r2SCAN+rVV10 run on polar orthorhombic (Pca21) HfO₂ with Sn on 25% of the cation sites, stress-free, one quasi-random Hf24Sn8O64 cell, single domain, axis 1 the long one and 3 along the polarization as counted from fluorite (remark: not checked against measurements) finished: piezoelectric coefficient e33 = -2.83 C/m², piezoelectric coefficient e31 = -4.53 C/m², piezoelectric coefficient e32 = -2.33 C/m², piezoelectric coefficient e15 = -0.72 C/m², piezoelectric coefficient e24 = 0.19 C/m²